First-principles data

Crystal, Space group, Functional, Result
Tb2Al3C3H2, No. 160, r²SCAN, density 5.95 g/cm³; total density of states (TDOS) at EF 0.198 per eV per atom
lanthanum nickel carbide La4NiC, No. 63, r²SCAN, density 6.24 g/cm³; energy relative to competing phases 104 meV atom⁻¹; crystal binding energy relative to isolated atoms 4.78 eV/atom; total density of states (TDOS) at EF 0.96 per eV per atom